compound; system; method; remark; ΔE_ads of the co-adsorbed reactant pair (negative if favorable) [eV]
hydroxylated α-cristobalite SiO2(101) (4.9 OH/nm², single silanols); "etch step (*O)2SiF2 + HCl(g) + NH3(g) → (*O)SiClF2 + *OH + NH3(g) (HCl breaking the Si-O back bond, with NH3 as the proton's relay; once the site has reacted with 1 HF), 1.63 nm² supercell"; HSE06-D3(BJ)//r2SCAN+rVV10; "not checked against measurements; a proton is already shared or passed in the adsorbed state"; -1.90